crystal & symmetry & measured & method & net spin moment [μB per atom] \\
\hline
FeCo$_{2}$Si & #221 & FeCo2Si (L2_1, Fm-3m): saturation moment per atom = 1.5 μB (5 K, bulk, prepared at 1000 C) & MS-PBEl & 1.41 \\